Simulation summary

| Compound | Symmetry | Case | Method | Remark | Result |
|---|---|---|---|---|---|
| clean Ru(0001) | - | WF6 adsorbed, 1.01 nm² cell | r2SCAN+rVV10 | - | change in surface dipole moment per simulation cell upon adsorption (positive when its positive end faces outward) -0.52 e Å; ΔΦ 0.89 eV; zero-point energy (ZPE) contribution to the adsorption energy -0.01 eV; entropy change on adsorption (harmonic approximation, 250 °C, 1 bar) -173 J/(mol K) |
| Si(100)-(2×1) with one H on each dimer atom and adsorbed HBr | - | coverage 0.85 per nm², intact | r2SCAN+rVV10 | - | closest nonbonded H···H contact between adsorbate and surface 1.79 Å; largest Δd(Br-H) on adsorption 0.013 Å |
| bixbyite In2O3 | Ia-3 | C on O's site next to F on O's site, in its lowest form at each charge | DFT-r2SCAN | the pair may not be bound; not checked against measurements | ΔV_rel (q = +3, EF = EV) 15.9 Å³; charge-state +3 relaxation volume, Fermi level pinned to the conduction band edge 32.1 Å³; biaxial strain coefficient of the defect formation energy ((001) plane, tensile positive), lowest value over all orientations, charge state +3, Fermi energy at the valence-band edge -264 meV/%; largest (most positive) strain derivative of the formation energy among defect orientations, (001) biaxial tension, charge state +3, Fermi level at the valence band maximum -71 meV/%; dE_f/dε for uniaxial stress ∥ [110] (ε > 0 in tension, q = +3, EF = E_VBM, min. over orientations) -97 meV/%; maximum strain derivative of the defect formation energy over orientations, uniaxial tension along [110], charge state +3, Fermi level at the VBM 33 meV/% |
| amorphous Ga-Zn oxide (Ga:Zn = 5:1) | - | O atom (bonded to 3 Ga; 3.74 Å from the defect) at interstitial H (charge +1; as a hydroxyl; nearest metals Ga at 2.5 Å, Zn at 2.6 Å, Ga at 2.8 Å, Ga at 3.4 Å and Zn at 3.5 Å) | DFT-r2SCAN | such values missed their lab check; a learned potential made the glass; includes a lasting rearrangement of the glass | ¹⁷O C_Q 5.60 MHz; electric-field-gradient (EFG) asymmetry η 0.62 |
| free-standing (-111) slab of monoclinic (P21/c) HfO2 with 8 cation layers | - | with 4 × (O replaced by 2 F) on each face per 44 Å² cell | r2SCAN+rVV10 | not checked against measurements; the k-mesh can miss a band edge | Eea relative to the bulk conduction-band edge (mean of both sides) 5.42 eV |
| Cl on O's site in amorphous In-Ga-Zn oxide (In:Ga:Zn = 2:2:1) | - | - | HISS | a learned potential made the glass; not checked against measurements; some of its traps are shallow in r2SCAN, and may ionise in a larger cell | σ of ε(+1/-1) over sites 0.26 eV |
| zirconium nitride (ZrN) | Fm-3m, #225 | neutral vacancy on the Zr sublattice, rich limits set by the pure elements or spontaneous vacancies, ignoring other compounds | optB86b-vdW on r2SCAN geometries | not checked against measurements | formation energy under Zr-rich conditions 2.82 eV; formation energy under N-rich conditions 0.00 eV |
| gas-phase reaction ZnCpMe → ZnMe + Cp | - | - | a collision-limit estimate on CCSD(T)//PBE0-D3(BJ) | not checked against measurements | log10 of an upper bound on the high-pressure rate constant in s⁻¹ at 200 °C -17.3; log10 of an upper bound on the high-pressure rate constant in s⁻¹ at 300 °C -10.8; log10 of an upper bound on the high-pressure rate constant in s⁻¹ at 400 °C -6.3 |
| gaseous [Zn(SMe)2]2 | - | - | PBE0-D3(BJ) | - | total dipole moment 0.36 D; energy of the highest occupied molecular orbital -6.49 eV; theoretical H-L gap 5.17 eV; vibrational zero-point energy 413.6 kJ/mol; absolute entropy at 298 K (standard state) 599 J/(mol K); harmonic IR peak position of the most intense band 405 1/cm |
| antiparallel (AP) bilayer SnS2 at 50% of the sliding displacement from AbC/AcB to AbC/BaC | - | sites lettered from the bottom, anions in capitals, in an applied vertical field D/ε0, positive upward, atoms held fixed | rev-vdW-DF2 | not checked against measurements | energy relative to AbC AcB stacking in an applied field of -2 V/nm 18.98 meV per unit cell; energy relative to AbC AcB stacking in an applied field of -1 V/nm 19.11 meV per unit cell; energy relative to AbC AcB stacking in an applied field of -0.4 V/nm 19.19 meV per unit cell; energy relative to AbC AcB stacking in an applied field of 0 V/nm 19.23 meV per unit cell; energy relative to AbC AcB stacking in an applied field of 0.4 V/nm 19.28 meV per unit cell; energy relative to AbC AcB stacking in an applied field of 1 V/nm 19.35 meV per unit cell |
| splitting of SiF3N(CH3)2* into N(CH3)2* and SiF3* on the Mo3Si(110) surface with silicon as the outermost layer | - | - | harmonic transition-state theory on r2SCAN+rVV10//rev-vdW-DF2 | the same calculation in rev-vdW-DF2 missed its lab check on barriers; DFT didn't follow the whole path | log₁₀ of the forward rate constant kf (s⁻¹) at 200 °C 7.9; log₁₀ of the forward rate constant kf (s⁻¹) at 300 °C 8.5; log₁₀ of the forward rate constant kf (s⁻¹) at 400 °C 8.9; lg(k_rev/s⁻¹) at 300 °C, site-normalised, unit coverages 6.2; log₁₀ of the surface reaction probability per collision from the gas phase at 300 °C -3.2 |
| gas-phase electron-impact dissociative ionization e + Ge(NH2)3 → Ge(NH2)2⁺ + NH2 + 2e | - | - | CCSD(T)//ωB97X-D3(BJ) | not checked against measurements | thermochemical reaction threshold ΔE(0 K) 10.17 eV |
| isolated system of one neutral hydrogen atom and one neutral lutetium atom | - | lowest electronic state found, relative to the separate atoms | scalar-relativistic PBE0 | not checked against measurements | two-body interaction energy at 0.7 Å separation 40.93 eV; two-body interaction energy at 0.8 Å separation 24.67 eV; two-body interaction energy at 0.9 Å separation 15.01 eV; two-body interaction energy at 1 Å separation 8.916 eV; two-body interaction energy at 1.1 Å separation 4.881 eV; two-body interaction energy at 1.2 Å separation 2.122 eV |
| substitutional Mn on Al sites at the θ-CuAl2 (112)[1-10] symmetric tilt boundary | - | 1.21 solute atoms per nm² | DFT-r2SCAN | not checked against measurements; may include another fault beside the boundary; a lower structure may exist | minimum E_seg with respect to an equivalent bulk CuAl2 site (negative if bound) -0.46 eV |
| amorphous Al2O3 between W(110) electrodes | - | O atom (bonded to 3 Al at 1.79 to 1.82 Å; 3.5 Å into the amorphous Al2O3 from the electrode's outer plane) in a stack | PBEsol ΔSCF on r2SCAN geometries | atoms' shifts narrowly missed their lab check; one small model of the interface; the stack has a lower, rebuilt form; the shift's zero is unsure by a few tenths of an eV | O 1s core-level shift with respect to the mean binding energy in a-Al2O3 3–5.5 Å from the metal -0.56 eV; initial-state O 1s binding-energy shift, referenced to the average in the a-Al2O3 at 3–5.5 Å from the metal -0.52 eV; electronic relaxation contribution to the O 1s BE shift vs. the average over oxygen atoms 3 to 5.5 Å from the metal in amorphous Al2O3 -0.04 eV |
| substitutional fluorine impurity (F_O) in amorphous In-Ga-Zn-O of composition In:Ga:Zn = 1:2:1 | - | at an O site originally bonded to Ga at 1.82 Å, Ga at 1.90 Å, In at 2.20 Å | HISS | a learned potential made the glass; not checked against measurements; one site in one model; the ion has left its site, so it's more like an interstitial near a neutral vacancy | (−1/+1) defect level below the bottom of the conduction band -0.38 eV |